compound & symmetry & method & formation energy [eV/atom] \\
\hline
MgRb2I4 & I4/mmm & r2SCAN & -1.62 \\
Cs3TaTe2Po2 & Fmm2 & PET-MAD-S 1.6 (machine-learned potential) & -0.91 \\